Calculated properties

NbRu4Mo in P-6m2 | r2SCAN | resistivity from phonons at 300 K (in the basal plane) 21.72 μΩ cm | resistivity from phonons at 300 K (along c) 9.390 μΩ cm | electron-phonon coupling constant λ 0.300 | electrons' mean free path at 300 K 10.63 nm
K2AuAgS2 in C2/m | HSE06 | calculated band gap 2.35 eV
Sr3Ca3Pt3Ag2Au in C2 | r2SCAN | volume 26.3 Å³ per atom
Ti3In in I4/mmm, +2% uniaxial strain parallel to [001] | PBEsol | lowest optical phonon at the zone centre (negative if imaginary) 129.3 cm⁻¹
GaAlSb2 in Pmc2_1 | r2SCAN (remark: without LO-TO splitting) | highest zone-center phonon frequency 321 cm⁻¹
Ga4Al2Sb3As3 in P-4m2 | PBEsol | lowest optical phonon at the zone centre (negative if imaginary) 39.26 cm⁻¹
CuZn2Ga in P6_3/mmc, with the lattice vectors of RhZn2Ga | r²SCAN+SOC | density of states within about 0.2 eV of the Fermi level 0.276 states/eV per atom
BaSb2Bi in C2/m | HSE06 | calculated band gap 0.29 eV
BeHg3Se2Te2 in Pmm2 | PBEsol | volume 28.2 Å³ per atom
MnNiPdO6 in P312 | rVV10 | volume 10.8 Å³ per atom
InSbS3 in Cmc21 | rVV10 | lattice constant a 3.851 Å | lattice constant b 19.00 Å | lattice constant c 6.767 Å | density 4.464 g/cm³ | mean distance to the nearest neighbour 2.640 Å
EuPd2Pt2Ag in Imm2 | SevenNet-0 (machine-learned potential) | bulk modulus 131 GPa
Zn2C in P6_3/mmc | r2SCAN | density 5.666 g/cm³ | mean distance to the nearest neighbour 2.123 Å | lattice constant a 3.372 Å | lattice constant c 8.498 Å | mean distance from the Zn site to its 3 nearest neighbours 2.123 Å
YAlF6 in Fm-3m, with the lattice vectors of YGaF6 | mBEEF | calculated band gap 7.63 eV
LuMoN3 in Cmcm | PET-OMAD-S (machine-learned potential) | volume 12.8 Å³ per atom
PtAsTe in Pmn21 | PBEsol (remark: without LO-TO splitting) | highest zone-center phonon frequency 228 cm⁻¹